First-principles data

[r²SCAN] InGaZnO4 (amorphous), Zn atom (bonded to 4 O; 2.76 Å from the defect) at interstitial H (charge +1; as a hydroxyl; nearest metals Ga at 2.5 Å, In at 2.6 Å, In at 2.8 Å, Zn at 2.8 Å and Ga at 2.8 Å) (remark: such values missed their lab check; a learned potential made the glass): C_Q(⁶⁷Zn) = -27.8 MHz, η (EFG) = 0.75
[LAK on r2SCAN geometries] amorphous GaZnO_x (Ga/Zn = 1/5), Zn atom (bonded to 4 O; 2.69 Å from the defect) at interstitial H (charge -1; as a hydroxyl; nearest metals Zn at 2.5 Å, Zn at 2.6 Å, Zn at 2.7 Å, Zn at 3.0 Å and Zn at 3.0 Å) (remark: such values missed their lab check; a learned potential made the glass; it may ionize in a larger cell; metals trap two of the electrons, and in HSE06 such forms are almost never as stable as charge +1): C_Q(⁶⁷Zn) = 13.9 MHz
[HSE06 on r2SCAN geometries] amorphous mixed oxide of indium, gallium and zinc in the atomic proportions 3:1:2, Zn atom (bonded to 4 O; 2.81 Å from the defect) at interstitial H (charge -1; as a hydroxyl; nearest metals Ga at 2.5 Å, In at 2.8 Å, Zn at 2.8 Å, Zn at 3.2 Å and Ga at 3.3 Å) (remark: such values missed their lab check; a learned potential made the glass; it may ionize in a larger cell; metals trap two of the electrons, and in HSE06 such forms are almost never as stable as charge +1; the sign means little, as η is near 1): C_Q(⁶⁷Zn) = -24.3 MHz
[LAK on r2SCAN geometries] amorphous GaZnO_x (Ga/Zn = 1/2), Zn atom (bonded to 4 O at 1.92 to 2.05 Å) (the higher in coupling of 2 such), pristine, quenched model 2 (remark: such values missed their lab check; a learned potential made the glass): C_Q(⁶⁷Zn) = 9.1 MHz
[LAK on r2SCAN geometries] amorphous mixed oxide of indium, gallium and zinc in the atomic proportions 5:1:6, Zn atom (bonded to 4 O; 3.42 Å from the defect) at an O vacancy holding two H (charge 0; as two H on metals; the missing O was bonded to 2 In and 1 Ga; nearest metals Ga at 1.8 Å, In at 2.1 Å, Zn at 3.0 Å, In at 3.2 Å and Zn at 3.4 Å) (remark: such values missed their lab check; a learned potential made the glass; includes a lasting rearrangement of the glass): C_Q(⁶⁷Zn) = 23.9 MHz
[r²SCAN] amorphous In-Ga-Zn oxide (In:Ga:Zn = 1:1:2), Zn atom (bonded to 4 O; to 5 O without the defect; 2.42 Å from the defect) at an O vacancy holding two H (charge +2; as one H on metal and a hydroxyl; the missing O was bonded to 1 In, 1 Ga and 2 Zn; nearest metals In at 2.0 Å, Zn at 2.2 Å, Zn at 2.4 Å, Ga at 2.6 Å and Zn at 3.5 Å) (remark: such values missed their lab check; a learned potential made the glass; includes a lasting rearrangement of the glass): C_Q(⁶⁷Zn) = -21.0 MHz, η (EFG) = 0.45
[r²SCAN] amorphous Ga-Zn oxide (Ga:Zn = 1:1), Zn atom (bonded to 4 O; 2.67 Å from the defect) at interstitial H (charge -1; as a hydroxyl; nearest metals Ga at 2.2 Å, Ga at 2.4 Å, Zn at 2.4 Å, Zn at 2.6 Å and Zn at 2.7 Å) (remark: such values missed their lab check; a learned potential made the glass; metals trap two of the electrons, and in HSE06 such forms are almost never as stable as charge +1; includes a lasting rearrangement of the glass): C_Q(⁶⁷Zn) = 19.3 MHz, η (EFG) = 0.21
[HSE06 on r2SCAN geometries] amorphous mixed oxide of indium, gallium and zinc in the atomic proportions 3:1:1, Zn atom (bonded to 4 O at 1.91 to 2.03 Å) (the lower in coupling of 2 such), pristine, quenched model 1 (remark: such values missed their lab check; a learned potential made the glass): C_Q(⁶⁷Zn) = -22.5 MHz
[HSE06 on r2SCAN geometries] amorphous InZnO_x (In/Zn = 1/1), Zn atom (neighbours O at 1.91, 1.96, 1.97 and 2.04 Å; nearest metal In at 2.91 Å; 3.96 Å from the defect) at interstitial H (charge +1; as a hydroxyl; nearest metals In at 2.3 Å, Zn at 2.5 Å, In at 2.6 Å, In at 2.6 Å and In at 2.9 Å) (remark: such values missed their lab check; a learned potential made the glass): C_Q(⁶⁷Zn) = 14.2 MHz, η (EFG) = 0.42
[LAK on r2SCAN geometries] amorphous mixed oxide of indium, gallium and zinc in the atomic proportions 1:3:6, Zn atom (bonded to 3 O; 3.17 Å from the defect) at an O vacancy holding one H (charge +1; as H on metal; the missing O was bonded to 2 Ga and 1 Zn; nearest metals Ga at 1.8 Å, Zn at 2.3 Å, Ga at 2.3 Å, Zn at 3.1 Å and Ga at 3.1 Å) (remark: such values missed their lab check; a learned potential made the glass): C_Q(⁶⁷Zn) = 54.7 MHz
[HSE06 on r2SCAN geometries] amorphous InZnO_x (In/Zn = 1/3), Zn atom (bonded to 4 O at 1.92 to 2.04 Å), pristine, quenched model 3 (remark: such values missed their lab check; a learned potential made the glass): C_Q(⁶⁷Zn) = 25.5 MHz
[r²SCAN] amorphous mixed oxide of indium, gallium and zinc in the atomic proportions 2:1:1, Zn atom (bonded to 5 O; 3.24 Å from the defect) at an O vacancy (charge +2; the missing O was bonded to 2 In and 2 Ga; nearest metals In at 2.2 Å, In at 2.5 Å, Ga at 2.5 Å, Ga at 2.6 Å and In at 3.0 Å) (remark: such values missed their lab check; a learned potential made the glass; includes a lasting rearrangement of the glass): C_Q(⁶⁷Zn) = 19.6 MHz, η (EFG) = 0.19
[LAK on r2SCAN geometries] amorphous In-Ga-Zn oxide (In:Ga:Zn = 2:2:1), Zn atom (bonded to 4 O and 1 H; to 4 O without the defect; 1.68 Å from the defect) at interstitial H (charge -1; as H on metal; nearest metals Ga at 1.7 Å, Zn at 1.7 Å, In at 3.0 Å, Ga at 3.0 Å and In at 3.2 Å) (remark: such values missed their lab check; a learned potential made the glass; usually not the lowest form at this charge; includes a lasting rearrangement of the glass; the sign means little, as η is near 1): C_Q(⁶⁷Zn) = -16.3 MHz
[LAK on r2SCAN geometries] amorphous mixed oxide of indium, gallium and zinc in the atomic proportions 1:1:4, Zn atom (bonded to 5 O at 1.95 to 2.22 Å), pristine, quenched model 2 (remark: such values missed their lab check; a learned potential made the glass): C_Q(⁶⁷Zn) = -11.6 MHz